Computed values

initially bare monoclinic HfO2(-111), then modified (added HF: 0.8 per nm²), recoil ejection of HfF from the surface, kick along the outward normal to the group HfF as a whole with ligands that it shared with its neighbours, which has 6 Hf-O and 1 F-Hf bonds to the surface and whose Hf lies 1.71 Å below the highest atom, 1.31 nm² cell at 0 K, one trajectory after a recoil of 16.88 eV, the departing fragment being the kicked atoms with any ligands that hung on them, less any that have broken away | r2SCAN molecular dynamics (remark: may be off, as the trajectory didn't conserve energy well) | E⊥ of the departing fragment at 162.01 fs: 1.06 eV | E⊥ of the departing fragment at 229.96 fs: 0.38 eV | E⊥ of the departing fragment at 333.13 fs: 0.18 eV